{"formula": "tetragonal As2MgPd7Te2", "sg": "I4/mmm, #139", "case": "Si_As, 1 out of 4", "xc": "GGA-PBEsol", "substitution energy [eV]": -0.01}
{"formula": "(111) cubic CaTl3 surface", "sg": "Pm-3m, #221", "case": "11.0 Å thick film", "xc": "LDA", "remark": "doubtful: it includes the strain energy of another functional's geometry", "surface energy [J/m2]": 0.58}
{"formula": "(100) tetragonal Mg2Sn2Sr surface", "sg": "P4/nmm, #129", "case": "4.7 Å thick film", "xc": "r²SCAN", "calculated band gap [eV]": 0.00}
{"formula": "Fe2Pt3Ni3", "sg": "Pmmm", "case": "neutral Ni-on-Fe antisite, 32-atom cell, from the pure elements", "xc": "SOGGA", "remark": "doubtful: it includes the strain energy of another functional's geometry", "formation energy [eV]": 0.40}
{"formula": "(010) arsenopyrite-type AsFeTe surface", "case": "9.1 Å thick film", "xc": "HSE", "mean distance to the nearest neighbour [Å]": 2.383, "distance between the film's outermost nuclei [Å]": 7.964, "shortest distance between two atoms [Å]": 2.292}
{"formula": "(100) tetragonal BiYZr surface", "sg": "I4/mmm, #139", "case": "4.3 Å thick film", "xc": "HSE", "remark": "doubtful: it includes the strain energy of another functional's geometry", "surface energy [J/m2]": 1.31}
{"formula": "tetragonal Br2Cl4Cs2Ru", "sg": "I4/mmm, #139", "xc": "AM05", "volume [Å³/atom]": 31.7}
{"formula": "tetragonal gold (Au)", "sg": "I4/mmm, #139", "case": "Cd_Au, 1 out of 36", "xc": "r²SCAN", "lattice constant a [Å]": 2.912, "lattice constant c [Å]": 4.148, "mean distance from the doped site to its 12 nearest neighbours [Å]": 2.923, "change in volume per atom [%]": 0.292}
{"formula": "(11-20) trigonal CoO6PbRu surface", "sg": "P312, #149", "case": "5.0 Å thick film", "xc": "HSE", "remark": "doubtful: it includes the strain energy of another functional's geometry", "surface energy [J/m2]": 0.33}
{"formula": "RuB", "sg": "I41md", "case": "(110) surface, 7.0 Å film", "xc": "WC", "density of states within about 0.2 eV of the Fermi level [states/eV per atom]": 0.801}
{"formula": "rhombohedral Ba2IP", "sg": "R-3m, #166", "case": "V_Ba^0, 28-atom simulation cell, with respect to the elemental phases", "xc": "r²SCAN+D4", "formation energy [eV]": 4.95}
{"formula": "(11-20) rhombohedral NiPd2Sc4Zn surface", "sg": "R-3m, #166", "case": "11.5 Å thick film", "xc": "HSE03", "calculated band gap [eV]": 0.00}
{"formula": "rhombohedral CSV2", "sg": "R-3m, #166", "case": "P_S, 1 out of 7", "xc": "r²SCAN+SOC", "substitution energy [eV]": 0.80}
{"formula": "triclinic Br6CsLi2Y", "sg": "P1, #1", "xc": "GGA-PBEsol", "calculated widest gap near the Fermi level [eV]": 4.230, "calculated gap between filled and empty levels [eV]": 4.230}
{"formula": "tetragonal ordered SrCuSc0.75Al0.25N", "sg": "I4mm, #107", "xc": "BLYP", "remark": "doubtful: it includes the strain energy of another functional's geometry", "energy of mixing from SrCuAlN and SrCuScN in the P4/nmm structure [meV/atom]": 0.164}
{"formula": "trigonal Cl6GeRbV", "sg": "P312, #149", "xc": "PBEsol+DMFT", "largest lasting moment of a d shell in the paramagnet [μB]": 2.013, "largest instantaneous moment of a d shell [μB]": 2.232}